First-principles data

With HSE06, we obtain for a 2D sheet of Mo$_{2}$S$_{2}$SeTe (biaxial in-plane strain ε = +2.4%) a mean distance to the nearest neighbour of 2.470 Å, a height between the outermost atoms of 3.441 Å, a shortest distance from Te to its first shell of neighbours of 2.700 Å and a longest distance from Te to its first shell of neighbours of 2.708 Å.
Calculations on orthorhombic tungsten monophosphide ([001]–[100] shear strain: +5.4%) with r2SCAN yield a mean distance to the nearest neighbour of 2.438 Å, a shortest distance from W to its first shell of neighbours of 2.407 Å and a longest distance from W to its first shell of neighbours of 2.603 Å.
Calculations on CoPb in C2/m (on the lattice of CoSn) with r2SCAN yield a mean distance to the nearest neighbour of 2.540 Å and a mean distance from the Pb site to its 6 nearest neighbours of 2.597 Å.
Calculations on Pt3CuAl2 in P3m1 (on the lattice of Ni3CuAl2) with r2SCAN yield a mean distance to the nearest neighbour of 2.397 Å and a mean distance from the Pt site to its 12 nearest neighbours of 2.596 Å.
Calculations on tetragonal Ir$_{2}$Mo$_{5}$Ti in P$\bar{4}$m2 (under uniaxial strain of +4.5% in the [100] direction, other dimensions fixed) with r2SCAN yield a mean distance to the nearest neighbour of 2.567 Å, a shortest distance from Mo to its first shell of neighbours of 2.461 Å and a longest distance from Mo to its first shell of neighbours of 3.151 Å.
With HSE06, we obtain for rhombohedral SnSiO$_{4}$ in R3m a mean distance to the nearest neighbour of 1.697 Å, a lattice constant a of 10.95 Å and a lattice constant c of 13.35 Å.
With r2SCAN, we obtain for monoclinic ZnCu$_{2}$Si$_{2}$ in C2/m (cell parameters taken from Ag$_{2}$ZnSi$_{2}$) a mean distance to the nearest neighbour of 2.548 Å and a mean distance from the Cu site to its 9 nearest neighbours of 2.708 Å.
Calculations on rhombohedral Fe$_{2}$Se$_{3}$ (diiron triselenide) in R$\bar{3}$ (cell parameters taken from Fe$_{2}$S$_{3}$) with PBEsol yield a mean distance to the nearest neighbour of 2.241 Å and a mean distance from the Se site to its 4 nearest neighbours of 2.293 Å.
Calculations on orthorhombic Al$_{5}$InP$_{6}$ in C222 (under biaxial strain of -2.25% in the (001) plane, other dimensions fixed) with r2SCAN yield a mean distance to the nearest neighbour of 2.348 Å, a shortest distance from P to its first shell of neighbours of 2.330 Å and a longest distance from P to its first shell of neighbours of 2.490 Å.
With r2SCAN, we obtain for tetragonal NiRh$_{4}$Hf$_{3}$ in P4/mmm (cell parameters taken from Ti$_{3}$Rh$_{4}$Ni) a mean distance to the nearest neighbour of 2.637 Å and a mean distance from the Hf site to its 14 nearest neighbours of 2.814 Å.
Calculations on monoclinic Nb$_{2}$NiS$_{4}$Se$_{2}$ in C2/m ([001]–[010] shear strain: +3.6%) with r²SCAN+D3(BJ) yield a mean distance to the nearest neighbour of 2.338 Å, a shortest distance from S to its first shell of neighbours of 2.172 Å and a longest distance from S to its first shell of neighbours of 2.597 Å.
Calculations on Ni6Pd2Sn3Sb in Pmm2 (+1% uniaxial strain along [001], other dimensions held) with r2SCAN yield a mean distance to the nearest neighbour of 2.558 Å, a shortest distance from Sb to its first shell of neighbours of 2.617 Å and a longest distance from Sb to its first shell of neighbours of 2.938 Å.